First-principles data

crystal  system  theory  quadrupole coupling eQVzz/h of ⁷⁵As [MHz]  net spin on the atom (in its Voronoi cell) [electrons]
GaAs  interstitial cobalt atom, charge +1, spin 1, about Td symmetry, nucleus: As with 4 Ga at 2.47 to 2.49 Å and 1 Co at 2.83 Å, 2.83 Å from the atom with the most spin, mean of 6 alike  PBEsol on HSE06 geometries  42.8  0.017